Calculated properties

We ran r²SCAN on MnFeSi2 (P4/mmm) and found that its shear modulus is 118 GPa, its Young's modulus is 306 GPa, its Poisson ratio is 0.30, its density is 6.67 g/cm³, its hydrostatic bulk modulus is 251 GPa and its universal anisotropy index is 0.03.
When YMg$_5$Ni (Cmcm, no. 63) is calculated with r²SCAN, the shear modulus is 20.4 GPa, the Young's modulus is 54.0 GPa, the Poisson ratio is 0.32, the density is 2.99 g/cm³, the hydrostatic bulk modulus is 49.5 GPa and the universal anisotropy index is 6.3.
When Er$_7$FeI$_{12}$ (R$\bar{3}$, no. 148) is calculated with r²SCAN+rVV10, the shear modulus is 15.2 GPa, the Young's modulus is 37.5 GPa, the Poisson ratio is 0.23, the density is 6.47 g/cm³, the hydrostatic bulk modulus is 23.1 GPa and the universal anisotropy index is 0.10.
When Pd$_3$Bi (Pmmn, no. 59) is calculated with r²SCAN, the shear modulus is 24.5 GPa, the Young's modulus is 69.4 GPa, the Poisson ratio is 0.42, the density is 12.7 g/cm³, the hydrostatic bulk modulus is 137 GPa and the universal anisotropy index is 1.6.
We ran r²SCAN on Ni$_6$Zn$_2$N (P4/mmm, no. 123) and found that its shear modulus is 77.7 GPa, its Young's modulus is 206 GPa, its Poisson ratio is 0.33, its density is 8.62 g/cm³, its hydrostatic bulk modulus is 197 GPa and its universal anisotropy index is 0.32.
When Ag2CuF6 (P21/c) is calculated with r²SCAN, the shear modulus is 18.3 GPa, the Young's modulus is 50.3 GPa, the Poisson ratio is 0.37, the density is 5.35 g/cm³, the hydrostatic bulk modulus is 64.6 GPa and the universal anisotropy index is 3.3.
When antiperovskite Ni$_3$ZnC is calculated with r²SCAN, the shear modulus is 61.9 GPa, the Young's modulus is 169 GPa, the Poisson ratio is 0.37, the density is 8.10 g/cm³, the hydrostatic bulk modulus is 214 GPa and the universal anisotropy index is 1.8.
We ran r²SCAN on Zr$_4$TiIn$_5$ (P4/mmm, no. 123) and found that its shear modulus is 54.3 GPa, its Young's modulus is 138 GPa, its Poisson ratio is 0.27, its density is 7.64 g/cm³, its hydrostatic bulk modulus is 98.8 GPa and its universal anisotropy index is 0.80.
When Fe$_7$Ni (Im$\bar{3}$m, no. 229) is calculated with r²SCAN, the shear modulus is 90.6 GPa, the Young's modulus is 235 GPa, the Poisson ratio is 0.30, the density is 8.04 g/cm³, the hydrostatic bulk modulus is 193 GPa and the universal anisotropy index is 0.30.
When Nb6InSn (Amm2) is calculated with r²SCAN, the shear modulus is 62.3 GPa, the Young's modulus is 166 GPa, the Poisson ratio is 0.33, the density is 8.76 g/cm³, the hydrostatic bulk modulus is 160 GPa and the universal anisotropy index is 0.76.
We ran r²SCAN on Ba$_2$N$_2$F (C2/c, no. 15) and found that its shear modulus is 20.7 GPa, its Young's modulus is 53.6 GPa, its Poisson ratio is 0.29, its density is 5.39 g/cm³, its hydrostatic bulk modulus is 42.0 GPa and its universal anisotropy index is 0.33.
When SrCa$_2$LaRu (P4/mmm, no. 123) is calculated with r²SCAN, the shear modulus is 14.8 GPa, the Young's modulus is 38.1 GPa, the Poisson ratio is 0.29, the density is 3.71 g/cm³, the hydrostatic bulk modulus is 28.0 GPa and the universal anisotropy index is 0.79.
We ran r²SCAN+rVV10 on C$_{12}$H$_{10}$N$_4$O$_2$ (P2$_1$/c, no. 14) and found that its shear modulus is 8.0 GPa, its Young's modulus is 20.6 GPa, its Poisson ratio is 0.30, its density is 1.62 g/cm³, its hydrostatic bulk modulus is 15.9 GPa and its universal anisotropy index is 2.6.
When NiUS$_3$ (Pnma, no. 62) is calculated with r²SCAN, the shear modulus is 37.8 GPa, the Young's modulus is 97.8 GPa, the Poisson ratio is 0.29, the density is 7.00 g/cm³, the hydrostatic bulk modulus is 72.1 GPa and the universal anisotropy index is 0.86.
We ran r²SCAN+rVV10 on RhVTe$_4$ (Cm, no. 8) and found that its shear modulus is 19.2 GPa, its Young's modulus is 49.8 GPa, its Poisson ratio is 0.30, its density is 7.31 g/cm³, its hydrostatic bulk modulus is 36.6 GPa and its universal anisotropy index is 2.4.
We ran r²SCAN on La$_2$RuSi (Amm2, no. 38) and found that its shear modulus is 16.9 GPa, its Young's modulus is 46.4 GPa, its Poisson ratio is 0.37, its density is 6.70 g/cm³, its hydrostatic bulk modulus is 56.0 GPa and its universal anisotropy index is 1.7.